## MnFeGe (space group Pmmn), (010) surface, ending in MnFeGe over MnFeGe
DFT-r2SCAN results
Mn surface-atom displacement along the outward normal, referenced to the slab center: -0.11 Å
Fe surface-atom displacement along the outward normal, referenced to the slab center: -0.09 Å
Ge surface-atom displacement along the outward normal, referenced to the slab center: 0.18 Å

## alpha-La₃Al₁₁(123) surface, terminated by 2 Al over Al
DFT-r2SCAN results
Al surface-atom displacement along the outward normal, referenced to the slab center: 0.01 Å